Task: estimate the a mean-field microkinetic model on optB88-vdW//rev-vdW-DF2 (worse than guessing on published processes) result for thermal ALD of Ru on Ru(0001) using Ru(chd)(CO)₃ and (CH₃)₃CNH₂ (doses: 10 Pa for 2 s then 100 Pa for 10 s, with 5 s purges, chd: 1,3-cyclohexadiene) (remark: this model missed its lab check; the model has no sink for the precursor's carbon, so any that stays limits growth; unlimited, CVD-like growth from an endless supply of gas, with solid C favoured; not yet steady; may be a numerical spike).
Answer: net Ru loading per cycle at T = 100 °C 1.3 atoms/nm²

Q: What does a mean-field microkinetic model on r2SCAN+rVV10//rev-vdW-DF2 (worse than guessing on published processes) give for thermal ALD of RuSi on Ru/Si-terminated CsCl-type RuSi(110) from Ru(EtCp)2, then SiH2Cl2 (doses: 10 Pa for 2 s then 100 Pa for 10 s, with 5 s purges) (remark: this model missed its lab check; growth from the precursor alone may be false; the model has no sink for the precursor's carbon, so any that stays limits growth; some by-products' volatility is assumed; no growth of RuSi, with solid SiC favoured; that may be false, as this functional puts deposition too far uphill)?
A: The net Ru loading per cycle at T = 400 °C is 0.00 atoms/nm² and the net Si loading per cycle at T = 400 °C is 0.0073 atoms/nm².